DFT results

compound; case; functional; remark; isotropic ²⁵Mg hyperfine coupling a [MHz]; axial ²⁵Mg hyperfine coupling b (A∥ = a + 2b) [MHz]
periclase (magnesia); O-site N next to a vacant Mg site (NO–VMg), charge 0, spin 1/2, about Cs symmetry, nucleus: Mg with 5 O at 1.96 to 2.14 Å and 1 N at 2.10 Å, 2.1 Å from the atom with the most spin; r2SCAN on HSE06 geometries; "this charge is never the stable one; the isotropic part lacks core polarization"; 4.44; -1.27